* bare tetragonal SrTiO3(001), SrO-ended, ordered monolayer of the carboxylic acid C19H38O2 (R-COOH → RCOO* + H*, R = octadecyl, H* on a surface anion), 3.3 × 10¹⁴ molecules/cm², 1 per cell: BEEF-vdW on rev-vdW-DF2 geometries (remark: not checked against measurements) average reaction energy per adsorbate (uncoated surface and gas as reference, negative = favourable) -3.29 eV
* clean monoclinic ZrO2(-111), ordered monolayer of the phosphonic acid C11H25O4P (R-PO(OH)2 → RPO3H* + H*, R = 11-hydroxyundecyl, H* on a surface anion), 4.51 × 10¹⁴ molecules/cm², 2 per cell: BEEF-vdW on rev-vdW-DF2 geometries (remark: not checked against measurements; a proton has passed between the heads, so the equation gives their average form) average reaction energy per adsorbate (uncoated surface and gas as reference, negative = favourable) -2.56 eV
* bare CoSi2(111), ending in a Si-Co-Si trilayer, ordered monolayer of the amine C4H11N (R-NH2 → RNH2*, R = butyl), 5.47 × 10¹⁴ molecules/cm², 2 per cell: BEEF-vdW on rev-vdW-DF2 geometries (remark: not checked against measurements; not every molecule is bonded to the surface) average reaction energy per adsorbate (uncoated surface and gas as reference, negative = favourable) -0.43 eV
* Al2O3(0001) (α phase, clean surface), ordered monolayer of the thiol C7H8S (R-SH → RS* + H*, R = benzyl, H* on a surface anion), 2.56 × 10¹⁴ molecules/cm², 1 per cell: r2SCAN+rVV10 on rev-vdW-DF2 geometries (remark: not checked against measurements) average reaction energy per adsorbate (uncoated surface and gas as reference, negative = favourable) -2.45 eV
* bare Rh(111) surface, ordered monolayer of the carboxylic acid C12H25NO2 (R-COOH → RCOO* + ½ H2, R = 11-aminoundecyl), 5.36 × 10¹⁴ molecules/cm², 1 per cell: optB88-vdW on rev-vdW-DF2 geometries (remark: not checked against measurements) average reaction energy per adsorbate (uncoated surface and gas as reference, negative = favourable) -2.25 eV
* unmodified NiAl (110) surface, ordered monolayer of the carboxylic acid C13H10O2 (R-COOH → RCOO* + ½ H2, R = biphenyl-4-yl), 4.33 × 10¹⁴ molecules/cm², 2 per cell: rev-vdW-DF2 (remark: not checked against measurements) average reaction energy per adsorbate (uncoated surface and gas as reference, negative = favourable) -2.22 eV, areal reaction energy ΔE/A (uncoated surface and gas as reference, ΔE < 0 favorable) -9.6 eV/nm², WF of the uncoated surface 4.89 eV
* bare W(110) surface, ordered monolayer of the carboxylic acid C7H5F9O2 (R-COOH → RCOO* + ½ H2, R = 1H,1H,2H,2H-perfluorohexyl), 3.54 × 10¹⁴ molecules/cm², 1 per cell: rev-vdW-DF2 (remark: not checked against measurements; a carboxylate has bent over, and binds through its carbon too) average reaction energy per adsorbate (uncoated surface and gas as reference, negative = favourable) -2.62 eV, areal reaction energy ΔE/A (uncoated surface and gas as reference, ΔE < 0 favorable) -9.3 eV/nm²
* Si(111), with one OH on each top Si atom, ordered monolayer of the silanetriol C18H40O3Si (O-H* + R-Si(OH)3 → O-Si(OH)2R* + H2O, R = octadecyl), 3.13 × 10¹⁴ molecules/cm², 2 per cell: rev-vdW-DF2 (remark: not checked against measurements; the silanes aren't cross-linked) average reaction energy per adsorbate (uncoated surface and gas as reference, negative = favourable) -2.44 eV, areal reaction energy ΔE/A (uncoated surface and gas as reference, ΔE < 0 favorable) -7.6 eV/nm²